Calculated properties

Y5ScSb6 (yttrium scandium antimonide) (No. 12)
functional: DFT-r2SCAN
shortest distance from Sc to its first shell of neighbours: 3.010 Å
longest distance from Sc to its first shell of neighbours: 3.018 Å

Sc2In2Al3N7 (scandium indium aluminum nitride) (No. 8)
functional: DFT-r2SCAN
shortest distance from Sc to its first shell of neighbours: 2.146 Å
longest distance from Sc to its first shell of neighbours: 2.316 Å